Zn$_{2}$InGe$_{2}$As$_{5}$ (space group C222$_{1}$) / r2SCAN+rVV10 / density 5.44 g/cc / decomposition energy (negative if stable) 17 meV/atom / atomisation energy per atom 3.17 eV per atom
MgAu$_{2}$O$_{4}$ (space group C2/c) / r²SCAN / density 9.59 g/cc / decomposition energy (negative if stable) -20 meV/atom / atomisation energy per atom 3.82 eV per atom
Mg2BeP2 (space group P3m1) / r²SCAN / density 2.23 g/cc / decomposition energy (negative if stable) 97 meV/atom / atomisation energy per atom 3.40 eV per atom
NiTeO$_{4}$ (space group Cmmm) / r2SCAN+rVV10 / density 6.43 g/cc / decomposition energy (negative if stable) 22 meV/atom / atomisation energy per atom 4.30 eV per atom
ThRhH$_{5}$ (space group P$\bar{6}$m2) / r²SCAN / density 9.39 g/cc / atomisation energy per atom 3.57 eV per atom / D(E$_{F}$) 0.20 per eV per atom
pyrochlore NaTaO$_{3}$ / r²SCAN / density 5.94 g/cc / decomposition energy (negative if stable) 107 meV/atom / atomisation energy per atom 6.30 eV per atom [experiment: NaTaO3 (Pnma): density 7.127 g/cm³ (single crystal)]
CaGeO$_{3}$ perovskite (space group Pnma) / r²SCAN / density 5.15 g/cc / decomposition energy (negative if stable) 65 meV/atom / atomisation energy per atom 5.37 eV per atom [experiment: density 5.17 g/cm³ (perovskite)]
NbO$_{2}$I (space group C2/c), spin-paired calculation / r2SCAN+rVV10 / density 5.42 g/cc / atomisation energy per atom 5.71 eV per atom
Ca$_{4}$Bi$_{2}$Te$_{3}$Br$_{2}$ (space group R$\bar{3}$m) / optB86b-vdW / density 5.07 g/cc / decomposition energy (negative if stable) 36 meV/atom
CsRbAu2 (space group R-3m) / r2SCAN+rVV10 / density 5.97 g/cc / decomposition energy (negative if stable) 110 meV/atom / atomisation energy per atom 2.49 eV per atom
LaSbN2 (space group C2/c) / r2SCAN+rVV10 / density 7.06 g/cc / decomposition energy (negative if stable) 135 meV/atom / atomisation energy per atom 4.87 eV per atom
KNa$_{2}$BP$_{2}$ (space group C2/m) / r2SCAN+rVV10 / density 1.74 g/cc / decomposition energy (negative if stable) 30 meV/atom / atomisation energy per atom 3.23 eV per atom
LiAgTe (space group Pnma) / r²SCAN / density 5.92 g/cc
KPtC$_{3}$Sb (space group P$\bar{3}$m1) / r²SCAN / density 5.97 g/cc / decomposition energy (negative if stable) 53 meV/atom / atomisation energy per atom 5.56 eV per atom / D(E$_{F}$) 0.31 per eV per atom
ThCl$_{3}$ (space group P6$_{3}$/m), spin-paired calculation / r2SCAN+rVV10 / density 5.45 g/cc / atomisation energy per atom 4.93 eV per atom / D(E$_{F}$) 0.268 per eV per atom
KSO$_{2}$Cl (space group P2$_{1}$) / r²SCAN / density 1.99 g/cc / atomisation energy per atom 3.70 eV per atom
AcRu$_{2}$As$_{2}$ (space group I4/mmm) / r2SCAN+rVV10 / density 9.65 g/cc / decomposition energy (negative if stable) 9 meV/atom / atomisation energy per atom 5.51 eV per atom / D(E$_{F}$) 0.59 per eV per atom
LaBi$_{2}$O$_{6}$ (space group P$\bar{3}$1m) / r²SCAN / density 7.51 g/cc / decomposition energy (negative if stable) 101 meV/atom / atomisation energy per atom 4.54 eV per atom / D(E$_{F}$) 0.41 per eV per atom
Pd$_{5}$InAl (space group P4/mmm) / r²SCAN / density 9.95 g/cc / decomposition energy (negative if stable) 87 meV/atom / atomisation energy per atom 4.34 eV per atom / D(E$_{F}$) 0.31 per eV per atom
AgTaSe$_{2}$ (space group P6$_{3}$mc) / r2SCAN+rVV10 / density 9.18 g/cc / decomposition energy (negative if stable) 110 meV/atom / atomisation energy per atom 4.82 eV per atom / D(E$_{F}$) 0.10 per eV per atom
Na$_{2}$Be$_{3}$Al$_{2}$F$_{14}$ (space group P$\bar{1}$) / r2SCAN+rVV10 / density 2.36 g/cc / decomposition energy (negative if stable) 21 meV/atom / atomisation energy per atom 5.18 eV per atom
Th$_{2}$Cu (space group I4/mcm) / PBE / density 11.39 g/cc / decomposition energy (negative if stable) 5 meV/atom / atomisation energy per atom 5.47 eV per atom / D(E$_{F}$) 1.23 per eV per atom
Sc2SnC (space group P63/mmc) / r2SCAN+rVV10 / density 5.06 g/cc / decomposition energy (negative if stable) -45 meV/atom / atomisation energy per atom 5.70 eV per atom / D(E$_{F}$) 0.42 per eV per atom
NbBr$_{5}$ (space group P$\bar{1}$) / r2SCAN+rVV10 / density 4.45 g/cc / decomposition energy (negative if stable) -106 meV/atom / atomisation energy per atom 3.37 eV per atom [experiment: NbBr5 (phase not stated): density 4.36 g/cm³]